First-principles data

Q: What does GGA-PBEsol give for Hf4AuZnN2 (P-6m2)?
A: The bulk modulus B0 is 169 GPa.

Q: What does r²SCAN give for Cu3NiO4 (Fmmm)?
A: The mean Ni–neighbor distance (4 nearest neighbors) is 1.853 Å.

Task: estimate the vdW-DF2 result for Ta2ZnBr6 (C2/m) (remark: doubtful: the average over energy may be far from the value at the Fermi level itself, and can even change the other way).
Answer: D(E) averaged from about 0.4 eV below to about 0.4 eV above EF 0.409 states/eV per atom

Task: estimate the MS-B86bl result for the neutral Al vacancy (next to 6 Al and 8 Sc) in Sc4IrAl3 (Pmmm) (supercell size: 32 atoms).
Answer: D(E) averaged from about 0.4 eV below to about 0.4 eV above EF 0.449 states/eV per atom

Task: estimate the OFR2 result for Re3As7 (Im-3m).
Answer: D(E) averaged from about 0.4 eV below to about 0.4 eV above EF 0.478 states/eV per atom

Task: estimate the MEAM (force field) result for FeCoNi2 (P-3m1) (remark: without LO-TO splitting).
Answer: highest-frequency Γ mode without LO–TO splitting 279 cm-1

Task: estimate the r²SCAN result for a (001)-oriented slab of MoNiB2 (thickness ≈ 13 Å, indices referred to the ordered cell, Ir substituted for the outermost Ni).
Answer: work function Φ 4.82 eV

Task: estimate the GGA-PBEsol result for a (11-20)-oriented surface of BiSF (P6_3mc) (8.1 Å thick layer).
Answer: E_vac − E_VBM 5.56 eV

Q: What does HSE give for a (10-11) film of Fr2BiF6 (about 8 Å thick (on the ordered crystal's own axes))?
A: The calculated VBM–CBM gap is 0.00 eV.

Q: What does r²SCAN give for a Si-for-O substitution (6-fold site) in T′-phase lanthanum cuprate (on 1 of 20 sublattice sites) (remark: doubtful: the cell's symmetry or starting geometry may have kept it from a lower structure)?
A: The D(E) averaged from about 0.4 eV below to about 0.4 eV above EF is 0.161 states/eV per atom.

Q: What does r²SCAN give for Mn2AgAuCu2Al2 (P-4m2) (remark: doubtful: it includes the strain energy of another functional's geometry)?
A: The energy of mixing ΔE_mix (reference states: MnAuCuAl and MnAgCuAl, both in space group F-43m) is 1.861 meV/atom.

Q: What does r²SCAN give for the neutral Te vacancy (site 2 of 2) in ordered CdSe0.25Te0.75 (P-4m2) (32-atom supercell, referenced to the pure elements) (remark: doubtful: it includes the strain energy of another functional's geometry)?
A: The formation energy E_f is 2.61 eV.

Q: What does r²SCAN give for the (110) surface of Zr3PtN (Cmcm) (9.6 Å film)?
A: The work function Φ is 3.25 eV.

Task: estimate the PBEsol+D3(BJ) result for a (0001)-oriented surface of MgCu2Zn4 (R-3m) (6.2 Å thick layer) (remark: doubtful: it includes the strain energy of another functional's geometry).
Answer: surface formation energy 1.84 J/m2

Q: What does mBEEF give for the (001) surface of YNiIn2 (Cmcm) (3.6 Å film)?
A: The work function Φ is 4.03 eV.

Q: What does HSEsol give for the (10-11) surface of LaZn2As2 (P-3m1) (9.7 Å film)?
A: The work function Φ is 3.29 eV.